DFT results

Compound	Case	Functional	Remark	Vacancy-hop activation energy relative to Ir self-diffusion (migration barrier difference minus binding energy) [eV]
Pd at an Ir site in a-Ir₄₅Ta₅₅	average over sites	r2SCAN	this method missed its lab check; a learned potential made the glass; only 2 sites gave a value; sites were chosen for an easy hop of the host's atom	-0.20
Bi on Ir's site in amorphous Ir45Ta55	mean over sites	PBEsol on r2SCAN geometries	the same calculation in r2SCAN missed its lab check; a learned potential made the glass; only 1 site gave a value; sites were chosen for an easy hop of the host's atom	-0.88
Si at an Ir site in a-Ir₄₅Ta₅₅	average over sites	r2SCAN	this method missed its lab check; a learned potential made the glass; only 1 site gave a value; sites were chosen for an easy hop of the host's atom	-0.39
Sb on Ir's site in amorphous Ir45Ta55	mean over sites	r2SCAN	this method missed its lab check; a learned potential made the glass; only 2 sites gave a value; sites were chosen for an easy hop of the host's atom	-0.97